Relaxed structures from a DFT study of Cd on Zn's site at the Zn core of the 30° Shockley partial in ZnTe (F-43m)

They can include metastable forms and reference structures, such as a clean host or a free molecule. Learned potentials proposed many of the starting structures, and made any amorphous part.

The defect in the dipole's cell (CdTe288Zn287, charge -1, net moment 1 μB), relaxed in r2SCAN:
576
Lattice="23.1802 -21.2111 1.0321 21.8721 21.2111 -1.1864 0 0 17.2967" pbc="T T T"
Te 11.875 10.111 -0.569
Zn 29.396 11.065 -0.529
Te 29.393 13.69 -0.491
Te 16.93 6.58 -0.392
Te 24.458 6.616 -0.356
Zn 19.424 7.468 -0.354
Zn 26.936 7.522 -0.42
Te 19.413 10.121 -0.382
Te 26.912 10.157 -0.434
Zn 14.387 10.974 -0.443
Zn 21.909 11.015 -0.378
Te 14.42 13.638 -0.42
Te 21.924 13.663 -0.351
Zn 16.928 14.529 -0.355
Zn 24.422 14.565 -0.383
Zn 24.524 3.974 -0.278
Te 24.464 17.208 -0.308
Zn 19.517 18.091 -0.246
Zn 22.238 0.435 -0.085
Zn 29.676 0.498 -0.121
Zn 14.734 0.341 -0.002
Zn 19.899 -3.098 0.103
Zn 27.422 -3.104 0.145
Te 17.426 -3.984 0.169
Te 32.586 -3.905 0.256
Te 15.007 -7.516 0.355
Zn 32.568 -6.598 0.363
Zn 12.473 -3.081 0.354
Zn 10.017 -6.629 0.59
Te 10.001 -4.024 0.643
Zn 35.125 -3.131 0.706
Te 40.187 -4.023 0.78
Zn 5.093 -3.087 0.811
Te 42.812 -0.461 0.922
Te 5.181 -0.44 0.932
Te 35.371 -0.449 1.017
Zn 40.346 0.448 0.996
Zn 2.737 0.459 1.033
Te 40.545 3.095 1.2
Zn 5.517 3.973 1.28
Zn 35.684 4.099 1.369
Te 35.67 6.711 1.421
Zn 8.108 7.467 1.483
Zn 33.167 0.732 1.57
Te 10.689 2.972 1.566
Te 33.174 3.291 1.602
Zn 30.66 7.582 1.621
Te 30.651 10.202 1.623
Zn 13.171 3.896 1.718
Te 13.152 6.57 1.671
Te 28.195 6.647 1.74
Te 15.655 10.104 1.725
Zn 25.658 11.039 1.736
Zn 28.156 14.585 1.684
Zn 28.233 4.014 1.814
Te 20.703 6.602 1.816
Zn 15.655 7.443 1.758
Zn 23.19 7.493 1.804
Te 23.167 10.138 1.781
Zn 18.155 10.993 1.778
Te 18.181 13.648 1.802
Te 25.663 13.678 1.766
Zn 20.684 14.543 1.819
Te 18.288 3.066 1.874
Te 25.783 3.086 1.895
Zn 20.769 3.954 1.897
Te 20.745 17.193 1.899
Zn 23.248 18.105 1.87
Zn 11.172 0.299 1.982
Te 23.5 -0.454 2.095
Te 30.954 -0.443 2.074
Zn 18.5 0.425 2.091
Zn 25.964 0.446 2.068
Te 16.052 -0.474 2.165
Te 26.154 -18.103 2.288
Zn 21.179 -17.214 2.323
Te 21.169 -3.981 2.275
Te 28.733 -3.968 2.328
Zn 16.165 -3.108 2.335
Zn 23.65 -3.099 2.261
Te 21.249 -14.567 2.396
Te 28.754 -14.576 2.405
Zn 23.757 -13.683 2.377
Te 23.776 -11.031 2.398
Zn 26.282 -10.156 2.416
Zn 18.78 -10.142 2.436
Te 18.749 -7.505 2.412
Te 26.27 -7.499 2.378
Zn 21.237 -6.624 2.363
Zn 28.777 -6.634 2.429
Zn 31.247 -3.115 2.376
Zn 16.302 -13.65 2.488
Te 31.302 -11.067 2.503
Te 16.286 -11.022 2.518
Zn 13.754 -6.647 2.533
Te 13.715 -4.031 2.483
Zn 33.809 -10.188 2.607
Te 33.822 -7.504 2.552
Zn 11.28 -10.145 2.684
Te 11.266 -7.527 2.725
Zn 36.341 -6.662 2.758
Zn 8.809 -3.099 2.847
Te 6.307 -3.997 2.947
Te 36.388 -3.991 2.867
Zn 38.924 -3.123 2.933
Te 8.861 -0.475 3.084
Te 39.062 -0.461 3.141
Zn 6.44 0.481 3.087
Zn 44.08 0.452 3.085
Te 1.484 -0.451 3.18
Zn 36.609 0.497 3.263
Te 6.777 3.11 3.446
Zn 39.333 4.007 3.377
Te 36.829 3.129 3.509
Zn 9.367 3.919 3.639
Zn 34.42 7.574 3.61
Te 9.353 6.59 3.669
Zn 31.899 4.097 3.813
Te 31.922 6.715 3.764
Zn 11.874 7.437 3.814
Te 11.881 10.12 3.758
Zn 29.389 11.08 3.794
Te 29.389 13.701 3.834
Te 14.509 3.046 3.935
Te 16.938 6.584 3.936
Zn 26.932 7.522 3.908
Te 19.417 10.122 3.943
Te 26.909 10.159 3.89
Zn 14.39 10.985 3.874
Zn 21.913 11.015 3.947
Te 14.422 13.65 3.883
Zn 24.425 14.566 3.94
Te 29.483 3.122 3.978
Zn 16.997 3.93 4.019
Te 24.454 6.618 3.969
Zn 19.431 7.47 3.973
Te 21.928 13.662 3.973
Zn 16.932 14.529 3.963
Te 24.469 17.208 4.014
Te 22.05 3.078 4.074
Zn 24.522 3.976 4.051
Zn 19.511 18.088 4.067
Te 27.226 -0.453 4.247
Zn 22.233 0.437 4.241
Zn 29.669 0.503 4.211
Te 12.355 -0.498 4.311
Te 19.773 -0.458 4.266
Zn 14.79 0.42 4.316
Te 24.932 -3.978 4.436
Zn 19.899 -3.1 4.428
Te 22.406 -18.11 4.472
Zn 24.925 -17.215 4.458
Te 24.998 -14.563 4.535
Te 22.499 -7.504 4.528
Zn 24.995 -6.629 4.529
Te 17.431 -3.993 4.497
Zn 27.426 -3.102 4.462
Te 17.515 -14.564 4.636
Zn 20.014 -13.678 4.567
Zn 27.519 -13.695 4.57
Te 20.023 -11.033 4.592
Te 27.54 -11.033 4.584
Zn 22.521 -10.152 4.559
Te 30.06 -7.499 4.607
Zn 17.489 -6.628 4.578
Te 32.585 -3.902 4.591
Zn 12.456 -3.106 4.636
Zn 15.033 -10.151 4.695
Zn 30.058 -10.175 4.659
Te 15.01 -7.526 4.685
Zn 32.566 -6.589 4.689
Te 12.534 -11.015 4.83
Zn 10.02 -6.642 4.909
Te 10.003 -4.03 4.981
Zn 35.122 -3.057 5.012
Te 40.178 -4.026 5.076
Zn 5.098 -3.09 5.13
Te 42.832 -0.465 5.233
Te 5.189 -0.442 5.24
Zn 40.372 0.445 5.291
Zn 2.743 0.459 5.35
Te 35.25 -0.402 5.382
Zn 10.043 0.3 5.406
Te 40.55 3.092 5.516
Zn 5.533 3.969 5.62
Zn 35.645 4.08 5.71
Te 35.669 6.699 5.748
Te 10.586 2.964 5.807
Zn 8.117 7.448 5.841
Zn 30.65 7.597 5.927
Te 30.646 10.216 5.939
Te 33.159 3.26 5.955
Te 13.127 6.516 5.996
Te 15.647 10.086 6.04
Zn 28.146 14.581 6.014
Zn 13.135 3.813 6.051
Te 20.705 6.603 6.143
Te 28.193 6.645 6.063
Zn 15.63 7.418 6.081
Zn 23.191 7.493 6.132
Te 23.166 10.137 6.108
Zn 18.147 10.985 6.101
Zn 25.655 11.036 6.062
Te 18.179 13.643 6.123
Te 25.656 13.673 6.093
Zn 20.682 14.541 6.141
Te 18.295 3.067 6.206
Te 25.784 3.088 6.221
Zn 20.773 3.955 6.225
Zn 28.242 4.007 6.156
Te 20.744 17.192 6.214
Zn 23.25 18.104 6.191
Te 23.492 -0.455 6.419
Te 30.889 -0.452 6.391
Zn 18.506 0.424 6.411
Zn 25.955 0.448 6.391
Te 16.057 -0.467 6.482
Te 26.164 -18.103 6.612
Zn 21.179 -17.215 6.643
Te 21.166 -3.982 6.599
Te 28.716 -3.977 6.648
Zn 16.154 -3.106 6.647
Zn 23.646 -3.099 6.579
Te 21.248 -14.569 6.719
Te 28.76 -14.58 6.737
Zn 23.754 -13.684 6.699
Te 23.772 -11.033 6.721
Zn 26.278 -10.159 6.738
Te 18.748 -7.507 6.739
Te 26.264 -7.504 6.7
Zn 21.235 -6.626 6.686
Zn 28.768 -6.636 6.747
Zn 31.22 -3.094 6.689
Zn 33.192 0.737 6.694
Zn 16.295 -13.656 6.815
Te 31.304 -11.079 6.839
Te 16.286 -11.027 6.844
Zn 18.778 -10.144 6.761
Zn 13.752 -6.628 6.847
Te 13.7 -4.012 6.8
Zn 33.807 -10.187 6.933
Te 33.824 -7.506 6.874
Zn 11.277 -10.134 7.007
Te 11.265 -7.516 7.053
Zn 36.347 -6.673 7.066
Te 36.413 -4.009 7.124
Zn 8.769 -3.061 7.153
Zn 38.944 -3.134 7.243
Te 6.289 -4.007 7.274
Te 39.143 -0.48 7.44
Zn 6.479 0.392 7.41
Zn 44.081 0.449 7.41
Te 1.491 -0.451 7.503
Te 8.873 -0.508 7.545
Zn 36.692 0.42 7.495
Zn 39.332 3.997 7.694
Te 6.761 3.056 7.783
Te 36.85 3.081 7.808
Zn 34.418 7.59 7.921
Zn 9.352 3.785 7.984
Te 9.361 6.506 8.011
Zn 31.917 4.184 8.106
Te 31.907 6.78 8.082
Zn 11.861 7.422 8.131
Te 11.877 10.105 8.078
Zn 29.391 11.076 8.121
Zn 26.934 7.525 8.23
Te 26.909 10.16 8.216
Zn 14.389 10.966 8.188
Te 14.426 13.627 8.189
Te 29.391 13.698 8.159
Te 14.493 3.008 8.264
Te 29.514 3.108 8.297
Zn 16.969 3.922 8.336
Te 16.93 6.581 8.258
Te 24.456 6.617 8.295
Zn 19.425 7.468 8.296
Te 19.412 10.122 8.268
Zn 21.909 11.015 8.272
Te 21.923 13.663 8.3
Zn 16.931 14.524 8.285
Zn 24.422 14.566 8.266
Te 24.463 17.208 8.342
Te 22.051 3.077 8.402
Zn 24.522 3.974 8.375
Zn 19.521 18.087 8.386
Te 12.339 -0.551 8.505
Zn 29.637 0.451 8.545
Te 19.768 -0.456 8.595
Te 27.192 -0.455 8.579
Zn 14.735 0.342 8.646
Zn 22.232 0.435 8.57
Te 22.405 -18.112 8.793
Zn 24.923 -17.217 8.777
Te 17.425 -3.984 8.818
Te 24.915 -3.985 8.756
Zn 19.897 -3.098 8.753
Zn 27.401 -3.101 8.772
Te 24.995 -14.564 8.857
Zn 20.014 -13.682 8.891
Zn 27.513 -13.691 8.891
Te 20.022 -11.037 8.916
Te 27.538 -11.029 8.906
Zn 22.519 -10.156 8.883
Te 22.495 -7.509 8.852
Te 30.06 -7.49 8.926
Zn 17.488 -6.619 8.902
Zn 24.99 -6.634 8.851
Te 32.59 -3.9 8.892
Te 17.517 -14.572 8.957
Zn 30.053 -10.163 8.978
Zn 15.035 -10.138 9.015
Te 15.007 -7.513 9.003
Zn 32.568 -6.587 9.006
Zn 12.474 -3.078 9.003
Te 12.538 -11.001 9.149
Zn 10.016 -6.625 9.24
Te 10.001 -4.02 9.293
Zn 35.148 -3.124 9.266
Te 40.193 -4.03 9.392
Zn 33.148 0.734 9.363
Zn 5.093 -3.088 9.462
Te 42.833 -0.465 9.564
Te 5.18 -0.441 9.581
Zn 40.371 0.444 9.628
Te 35.445 -0.48 9.662
Zn 2.735 0.457 9.683
Te 40.552 3.092 9.839
Zn 5.516 3.971 9.928
Zn 35.656 4.083 9.962
Te 35.671 6.702 10.052
Zn 8.106 7.462 10.13
Te 10.688 2.972 10.214
Te 33.181 3.235 10.199
Te 13.152 6.57 10.32
Zn 30.649 7.603 10.262
Te 30.646 10.22 10.274
Zn 28.155 14.586 10.337
Zn 13.171 3.896 10.367
Zn 28.245 4.007 10.432
Te 28.194 6.646 10.386
Zn 15.653 7.449 10.406
Te 15.65 10.112 10.371
Te 23.166 10.14 10.432
Zn 18.151 10.996 10.427
Zn 25.657 11.041 10.386
Te 25.661 13.68 10.417
Te 18.287 3.068 10.525
Te 25.788 3.088 10.544
Zn 20.768 3.955 10.547
Te 20.702 6.604 10.467
Zn 23.19 7.495 10.454
Te 18.175 13.653 10.452
Zn 20.679 14.545 10.467
Te 20.734 17.195 10.546
Zn 23.24 18.104 10.519
Zn 11.172 0.3 10.631
Te 31.066 -0.383 10.657
Zn 18.5 0.426 10.744
Zn 25.954 0.447 10.726
Te 16.052 -0.473 10.816
Te 23.493 -0.455 10.752
Te 26.153 -18.105 10.937
Te 21.168 -3.982 10.924
Zn 23.65 -3.099 10.906
Zn 31.182 -3.034 10.936
Zn 21.182 -17.216 10.967
Te 21.25 -14.569 11.043
Zn 23.756 -13.684 11.024
Te 23.774 -11.032 11.045
Te 26.266 -7.501 11.023
Zn 21.236 -6.625 11.01
Te 28.704 -3.965 10.95
Zn 16.167 -3.107 10.985
Te 28.753 -14.579 11.054
Zn 16.297 -13.653 11.128
Zn 26.279 -10.157 11.062
Zn 18.779 -10.143 11.083
Te 18.749 -7.506 11.06
Zn 28.771 -6.629 11.066
Te 13.716 -4.029 11.133
Te 31.3 -11.073 11.151
Te 16.287 -11.024 11.163
Te 33.822 -7.513 11.194
Zn 13.756 -6.644 11.181
Zn 33.807 -10.193 11.252
Zn 11.279 -10.138 11.331
Te 11.267 -7.522 11.374
Zn 36.357 -6.712 11.375
Te 36.461 -4.061 11.366
Zn 8.808 -3.098 11.498
Te 6.306 -3.996 11.599
Zn 38.959 -3.131 11.554
Te 8.86 -0.474 11.734
Zn 44.076 0.45 11.74
Zn 6.438 0.48 11.737
Te 1.481 -0.451 11.833
Te 39.105 -0.468 11.778
Zn 36.677 0.533 11.819
Zn 39.349 4.019 12.013
Te 6.776 3.109 12.095
Te 36.845 3.155 12.114
Zn 34.426 7.574 12.234
Zn 9.366 3.918 12.288
Te 9.352 6.589 12.318
Zn 31.907 4.1 12.364
Te 31.927 6.718 12.389
Te 11.88 10.121 12.407
Zn 29.39 11.079 12.45
Zn 11.873 7.438 12.463
Te 26.91 10.159 12.54
Zn 14.389 10.988 12.525
Te 14.416 13.654 12.537
Te 29.39 13.701 12.487
Te 14.508 3.048 12.585
Te 29.497 3.123 12.61
Te 16.934 6.591 12.586
Te 24.456 6.619 12.619
Zn 19.429 7.474 12.622
Zn 26.934 7.522 12.551
Te 19.412 10.127 12.593
Zn 21.909 11.018 12.596
Te 21.922 13.665 12.624
Zn 16.927 14.534 12.615
Zn 24.421 14.567 12.59
Te 22.052 3.079 12.724
Zn 16.995 3.936 12.669
Zn 24.524 3.977 12.694
Te 24.462 17.209 12.664
Zn 19.504 18.088 12.719
Zn 29.72 0.496 12.779
Te 19.775 -0.458 12.919
Te 27.266 -0.446 12.884
Zn 22.235 0.437 12.897
Te 12.355 -0.498 12.96
Zn 14.789 0.421 12.966
Te 22.402 -18.112 13.122
Zn 24.921 -17.219 13.107
Te 17.435 -3.992 13.147
Te 24.936 -3.974 13.083
Zn 19.904 -3.099 13.078
Zn 27.429 -3.095 13.098
Te 24.994 -14.567 13.183
Zn 20.02 -13.673 13.213
Zn 27.514 -13.702 13.218
Te 20.026 -11.029 13.24
Te 27.53 -11.042 13.231
Zn 22.524 -10.149 13.207
Te 22.502 -7.501 13.176
Te 30.034 -7.521 13.249
Zn 17.491 -6.627 13.226
Zn 24.998 -6.625 13.175
Te 32.422 -3.952 13.179
Te 17.521 -14.555 13.278
Zn 30.046 -10.193 13.306
Zn 15.035 -10.15 13.339
Te 15.012 -7.525 13.332
Zn 32.535 -6.628 13.322
Zn 12.456 -3.106 13.285
Te 12.537 -11.015 13.472
Zn 10.021 -6.642 13.56
Te 10.003 -4.03 13.631
Cd 35.084 -3.151 13.633
Te 40.167 -4.018 13.732
Zn 5.093 -3.09 13.78
Te 42.822 -0.464 13.893
Te 5.186 -0.443 13.891
Te 35.394 -0.335 13.992
Zn 40.363 0.45 13.955
Zn 2.74 0.458 14.002
Zn 10.043 0.301 14.056
Te 40.545 3.097 14.164
Zn 5.531 3.968 14.269
Zn 35.689 4.097 14.314
Te 35.675 6.712 14.383
Zn 33.154 0.774 14.502
Te 10.586 2.965 14.456
Zn 8.116 7.447 14.49
Te 33.168 3.326 14.56
Te 13.127 6.519 14.645
Zn 30.665 7.576 14.568
Te 30.654 10.199 14.589
Zn 13.135 3.815 14.7
Te 28.199 6.645 14.708
Zn 15.628 7.426 14.732
Te 15.641 10.096 14.697
Zn 25.655 11.035 14.71
Te 25.655 13.672 14.74
Zn 28.146 14.58 14.665
Zn 28.241 4.011 14.769
Te 20.705 6.604 14.791
Zn 23.191 7.494 14.779
Te 23.165 10.138 14.755
Zn 18.143 10.99 14.752
Te 18.172 13.649 14.776
Zn 20.677 14.545 14.792
Zn 23.242 18.105 14.843
Te 18.295 3.068 14.853
Te 25.79 3.086 14.864
Zn 20.774 3.956 14.872
Te 20.733 17.196 14.871
Te 30.963 -0.436 15.029
Zn 25.985 0.446 15.028
Te 16.056 -0.467 15.131
Te 23.516 -0.451 15.068
Zn 18.504 0.425 15.06
Te 21.176 -3.978 15.25
Zn 23.658 -3.097 15.231
Te 26.162 -18.104 15.262
Zn 21.178 -17.214 15.293
Zn 23.755 -13.682 15.348
Te 26.266 -7.5 15.349
Zn 21.24 -6.622 15.335
Te 28.709 -3.967 15.302
Zn 16.155 -3.106 15.295
Zn 31.216 -3.11 15.342
Te 21.248 -14.567 15.367
Te 28.759 -14.581 15.386
Te 23.773 -11.031 15.369
Zn 26.278 -10.156 15.387
Zn 18.783 -10.14 15.409
Te 18.752 -7.503 15.387
Zn 28.771 -6.633 15.395
Te 13.701 -4.014 15.448
Zn 16.306 -13.648 15.457
Te 31.303 -11.08 15.487
Te 16.29 -11.021 15.491
Te 33.819 -7.5 15.518
Zn 13.752 -6.63 15.494
Zn 33.805 -10.183 15.58
Zn 11.281 -10.141 15.653
Te 11.267 -7.522 15.701
Zn 36.352 -6.696 15.741
Zn 8.768 -3.061 15.802
Te 6.288 -4.008 15.923
Te 36.463 -4.038 15.914
Zn 38.967 -3.127 15.923
Te 39.098 -0.462 16.108
Zn 6.479 0.392 16.058
Zn 44.074 0.45 16.067
Te 1.484 -0.45 16.155
Te 8.872 -0.509 16.194
Zn 36.675 0.532 16.188
Zn 39.354 4.017 16.347
Te 6.762 3.056 16.431
Te 36.845 3.151 16.468
Zn 9.353 3.787 16.633
Zn 34.429 7.579 16.57
Te 9.362 6.508 16.66
Te 31.922 6.741 16.732
Zn 31.886 4.137 16.754
Zn 11.861 7.427 16.78
Te 14.492 3.008 16.912
Te 29.489 3.122 16.947
Te 22.054 3.077 17.047
Zn 16.969 3.921 16.983
Te 12.338 -0.552 17.153
Te 19.773 -0.456 17.24
Te 27.239 -0.453 17.221
Te 22.401 -18.111 17.445
Zn 24.921 -17.217 17.427
Te 24.931 -3.977 17.413
Te 24.994 -14.563 17.506
Zn 20.021 -13.674 17.54
Zn 27.512 -13.69 17.539
Zn 22.524 -10.15 17.533
Te 22.501 -7.503 17.502
Zn 24.997 -6.629 17.503
Te 17.521 -14.557 17.607
Te 20.026 -11.031 17.565
Te 27.537 -11.028 17.555
Zn 30.053 -10.163 17.626
Te 30.058 -7.489 17.575
Zn 17.488 -6.62 17.55
Zn 15.035 -10.141 17.663
Te 12.538 -11.011 17.798
